We ran r2SCAN meta-GGA on an I_Te center (next to 3 Ge and 3 Sb) in GeBi2Sb2Te7 (space group P-3m1, no. 164) (substitution level 1/21) (remark: doubtful: it includes the strain energy of another functional's geometry) and found that its substitution energy is 0.14 eV.

We ran PBE+D3(BJ) on Al4Sb3Bi (space group Pmm2, no. 25) and found that its bulk modulus is 52 GPa.